optPBE-vdW run on HCoOCl (No. 186), Fe_Co, 5.56% Fe doping finished: net spin moment of the cell = 55 μB, largest spin moment on one atom = 3.678 μB
TM run on Be4CoAl (F-43m), neutral Co vacancy, 48-atom cell (remark: doubtful: the moment doesn't fit the electron count, so bands are partly filled on this k-mesh) finished: net spin moment of the cell = 0.555 μB, largest spin moment on one atom = 0.076 μB
r²SCAN run on TiBi2FeO6 (No. 146), v_Bi^0 (site 1 of 2), periodic cell with 30 atoms finished: net spin moment of the cell = 15 μB, largest spin moment on one atom = 4.014 μB
r²SCAN+rVV10 run on Lu3TaO7 (No. 20), Pb_Lu (7-fold site), 1 out of 12 finished: net spin moment of the cell = 1 μB, largest spin moment on one atom = 0.213 μB